NiV3O8 (nickel vanadium oxide) in P1, triclinic was studied in r2SCAN+U and HSE06, where its static permittivity equals 27.1.
Cu(IO3)2·2H2O in P21/c, monoclinic was studied in r2SCAN+rVV10, where its rms displacement along one axis at 0 K (Cu) equals 0.046 Å, its rms displacement along one axis at 0 K (H) equals 0.129 Å, its rms displacement along one axis at 0 K (I) equals 0.036 Å and its rms displacement along one axis at 0 K (O) equals 0.065 Å.
Within r2SCAN+U, VMoO5 in Cm (at 300 K) is found to have a lattice thermal conductivity (a) of 5.5 W/(m K), a lattice thermal conductivity (b) of 13 W/(m K) and a lattice thermal conductivity (c) of 5.1 W/(m K).
Within r2SCAN+rVV10, YBi2Cu2O4Se2 in I4/mmm is found to have a mean on site force constant (Y) of 193 N/m, a mean on site force constant (Bi) of 208 N/m, a mean on site force constant (Cu) of 68 N/m, a mean on site force constant (O) of 156 N/m and a mean on site force constant (Se) of 103 N/m.
Within r²SCAN, Sr2Cu(BO3)2 in C2/m, monoclinic is found to have a vibrational free energy (50 K) of 86 meV/atom, a vibrational free energy (100 K) of 84 meV/atom, a vibrational free energy (200 K) of 75 meV/atom, a vibrational free energy (298 K) of 58 meV/atom, a vibrational free energy (600 K) of -25 meV/atom and a vibrational free energy (1000 K) of -187 meV/atom.
YInTeO6 in P-31c (at 300 K) was studied in r²SCAN, where its lattice thermal conductivity (a) equals 10 W/(m K), its lattice thermal conductivity (b) equals 10 W/(m K) and its lattice thermal conductivity (c) equals 7.4 W/(m K).
SrMnPtO6 in P312 was studied in r²SCAN, where its mean phonon frequency (Sr) equals 118 cm-1, its mean phonon frequency (Mn) equals 311 cm-1, its mean phonon frequency (Pt) equals 194 cm-1 and its mean phonon frequency (O) equals 440 cm-1.
Within r²SCAN, ScIn(AsO4)2 in I-4m2, tetragonal is found to have a rms displacement at 298 K (O, c) of 0.076 Å and a rms displacement at 298 K (O, perpendicular to c) of 0.095 Å.